Crystal	Theory	r(C···H) of the scissile bond in the transition structure [Å]	TS H···O distance (bond formation) [Å]	Absolute value of the transition-state imaginary frequency, frozen slab [cm-1]	net Bader charge of the adsorbate at the transition state [e]	Zero-point energy correction to the forward activation energy [eV]
surface step CH2NC(CH3)NC* + O* → CHNC(CH3)NC* + OH* on the (111) face of rhodium	rev-vdW-DF2	1.38	1.25	1555	-1.05	-0.16